Simulation summary

When La$_{8}$Al$_{2}$Ge (001) (C2/m, monoclinic) (thickness t = 6.7 Å) is calculated with DFT-LDA, the near-Fermi-level density of states (DOS, window half-width ≈ 0.2 eV) is 1.125 states/eV per atom.
When a (0001) film of Ba (about 14 Å thick, with Eu for the outermost Ba) is calculated with r2SCAN meta-GGA (remark: doubtful), the near-Fermi-level density of states (DOS, window half-width ≈ 0.2 eV) is 1.279 states/eV per atom.
We ran optB88-vdW on the (11-20) surface of GeSi8C (R3m) (7.4 Å film) and found that its near-Fermi-level density of states (DOS, window half-width ≈ 0.2 eV) is 0.227 states/eV per atom.
When Ta$_{5}$W$_{4}$Cu (P4/mmm, tetragonal) is calculated with r2SCAN-L, the near-Fermi-level density of states (DOS, window half-width ≈ 0.2 eV) is 0.839 states/eV per atom.